Simulation summary

Calculations on rhombohedral LaCrO₃ with PBEsol yield a calculated minimum direct band gap of 1.355 eV. Experiment gives LaCrO3 (orthorhombic, Pnma) an optical gap of 3.4 eV (optical measurement). With LDA, we obtain for ordered Ba₀.₅Sr₀.₅TeO₃ (#6) an a-axis length of 4.304 Å, a unit-cell parameter b of 5.844 Å, a unit cell dimension c of 6.842 Å, a crystallographic density Dx of 5.776 g/cm³, a mean nearest-neighbor separation of 2.033 Å and a conventional unit-cell parameter β of 105.8 °.